First-principles data

ZrPd6Bi (space group P4/mmm)
functional: PBEsol
remark: doubtful
mean density of states in a window of roughly ±0.2 eV centred on EF: 0.416 states/eV per atom

Ni2PdCuSn4 (space group P-3m1)
functional: LDA
mean density of states in a window of roughly ±0.2 eV centred on EF: 0.500 states/eV per atom

Sr2CuF6 (space group Cmce), +1% uniaxial strain along [100]
functional: PBEsol
largest on-site spin moment: 0.701 μ_B
energy difference ΔE with respect to the unstrained lattice: 0.358 meV per atom
σ_uniaxial (tensile > 0): 0.951 GPa

strontium iron molybdenum oxide (space group P4/mmm)
functional: PBEsol+SOC
calculated band gap: 0.00 eV
measured: Sr2FeMoO6 (double perovskite, P4/mmm): band gap = 0 eV (metallic, no gap)

AlS (space group P63/mmc)
functional: LDA
direction-averaged hole mass mh (harmonic mean): 0.577 m_0

silver zinc phosphate (space group I-4)
functional: SevenNet-0 (machine-learned potential)
remark: without LO-TO splitting
highest Γ-point phonon frequency: 938 cm^-1

YZr2Co2 (space group I4/mmm)
functional: r2SCAN
remark: doubtful: it includes the strain energy of another functional's geometry
formation enthalpy: -0.13 eV per atom

Hf3Mn5Zn2 (space group Amm2)
functional: PET-OMat-S (machine-learned potential)
remark: without LO-TO splitting
highest Γ-point phonon frequency: 246 cm^-1

silver disilicate (space group P2/c), +3% uniaxial deformation along [010]
functional: HSE06
calculated band gap: 1.41 eV

MgCd2Zn2O5 (space group I-4m2), +1.6% isotropic strain within the (001) plane
functional: PBEsol
atomic volume: 13.5 Å³/atom

ZnPb3S4 (space group R-3m)
functional: PET-OMAD-S (machine-learned potential)
lowest optical-branch frequency at the BZ center (negative for an imaginary mode): 39.51 cm^-1

C8H10 (space group P2_1/c), pressure: 2 GPa
functional: DSH
calculated band gap: 6.59 eV

V2CuZn (space group Ama2)
functional: r2SCAN
density: 7.340 g/cm³
mean NN distance: 2.387 Å
lattice constant a: 4.515 Å
cell parameter along the b axis: 6.975 Å
lattice constant c: 6.633 Å
⟨d⟩ from the Zn site to its 12 NNs: 2.638 Å

C8H7BrO2 (space group P-1)
functional: HSE06+D3
remark: doubtful
direction-averaged hole mass mh (harmonic mean): 3.613 m_0

Sc2PtPdGa2 (space group P-6m2), at the lattice parameters of Ti2PtPdGa2
functional: HSE06
calculated band gap: 0.00 eV

AgHg2InSe2S2 (space group Cm)
functional: PET-OMat-S (machine-learned potential)
formation enthalpy: -0.30 eV per atom